{"formula": "RbLiTeBr6", "sg": "P312", "xc": "GGA-PBEsol", "low-frequency dielectric constant": 8.7}
{"formula": "Sc2ZrAgCu2Al3", "sg": "Amm2", "xc": "GGA-PBEsol", "elastic-constant Debye temperature TD [K]": 391.4}
{"formula": "orthorhombic Au5Pt", "sg": "Cmmm, no. 65", "case": "(100) plane strained biaxially by -3.6%", "xc": "SevenNet-l3i5 (machine-learned potential)", "average volume per atom [A^3/atom]": 17.4}
{"formula": "B1 strontium oxide", "case": "(110) plane strained biaxially by +2.4%", "xc": "GGA-PBEsol", "minimum optical phonon frequency ω_min at the Γ point (imaginary modes negative) [cm-1]": 152.2, "one-third of the trace of the high-frequency dielectric tensor": 3.877, "mean long-wavelength refractive index": 1.969, "observed": "unstrained SrO (Fm-3m): electronic permittivity 3.3 (square of refractive index), refractive index 1.87 (at 589.3 nm, 293 K)"}